DFT results

With SCAN, we obtain for MgAl7P8 (P-4m2) (far pair) (remark: doubtful: it includes the strain energy of another functional's geometry) a pair association energy (negative favors association) of 0.071 eV.
With PBE+D3(BJ), we obtain for an ultrathin sheet of CdSnGe2Te2 (R3m) (1 layer) a cleavage energy of 0.65 J/m^2.
Calculations on L12 AuAg3 with DFT (r2SCAN) yield a unit-cell edge length a of 4.109 Å.
Calculations on N_C (next to 4 Si) in NbSi4C5 (Cm) (1 in 25) with DFT (PBEsol) yield an average DOS within approximately ±0.4 eV of the Fermi level of 0.224 states/eV per atom.
Calculations on bismuth oxyselenide(1 0 1) (I4/mmm) (11.2 Å film) with PBE+D4 yield a CBM depth below vacuum of 3.27 eV.
Calculations on N_C (site 1 of 5) in tin monocarbide (P3m1) (20% N) with DFT (PBE) (remark: doubtful) yield a total spin moment per cell of 0.134 μ_B and a maximum atom-resolved spin moment of 0.034 μ_B.
Calculations on V_Re^{0} (site 2 of 2) in rhenium (P63/mmc) (36-atom cell, from the pure elements) with PET-MAD-S 1.6 (machine-learned potential) yield a formation energy E_f of 3.44 eV.
With r2SCAN+rVV10, we obtain for V_S^{0} (site 1 of 4) in ordered Si0.25Ge0.75S2 (C2) (24-atom cell, from the pure elements) (remark: doubtful: it includes the strain energy of another functional's geometry) a formation energy E_f of 1.89 eV.
Calculations on Cu3Au-type Pt3Zn(1 1 1) (6.7 Å film) with DFT (PBEsol) yield a vacuum work function of 5.34 eV.
Calculations on ordered Sn0.5Ge0.5Se (P21/m) with rev-vdW-DF2 yield an average interlayer spacing of 11.40 Å.
Calculations on Hf5C2N3 (C2/m) with DFT (PBE) yield an average DOS within approximately ±0.4 eV of the Fermi level of 0.224 states/eV per atom.
With r2SCAN+rVV10, we obtain for 3R-tungsten(IV) sulfide a calculated band gap of 1.00 eV. Experimentally, WS2 (R3m) has an optical gap of 2.07 eV (3R).